Within r2SCAN+U+rVV10, LiNiPO$_{4}$·3H$_{2}$O (space group P3) (remark: the magnetic order is undecided) is found to have a maximum local moment m$_{max}$ of 1.73 μ_B, a saturation magnetisation μ_0M_s of 0.19 T and an energy advantage of parallel spin alignment over the best alternative arrangement of 0.0 meV per magnetic atom.
FeNpO$_{6}$Sr$_{2}$ (space group P2$_{1}$/c) was studied in r2SCAN+U, where its maximum local moment m$_{max}$ equals 3.38 μ_B, its saturation magnetisation μ_0M_s equals 0.42 T and its energy advantage of parallel spin alignment over the best alternative arrangement equals 13 meV per magnetic atom.
Within GGA-PBE, Na2OsC2 (space group P-3m1) is found to have a maximum local moment m$_{max}$ of 0.53 μ_B, a saturation magnetisation μ_0M_s of 0.00 T, an abs((N_↑ − N_↓)/(N_↑ + N_↓)) at E$_{F}$ of 0.0 % and an energy advantage of parallel spin alignment over the best alternative arrangement of -8 meV per magnetic atom.
Within r²SCAN, ClCr$_{2}$S$_{2}$ (space group Pnma) is found to have a maximum local moment m$_{max}$ of 3.38 μ_B, a saturation magnetisation μ_0M_s of 0.86 T, an abs((N_↑ − N_↓)/(N_↑ + N_↓)) at E$_{F}$ of 100 % and an energy advantage of parallel spin alignment over the best alternative arrangement of 4 meV per magnetic atom.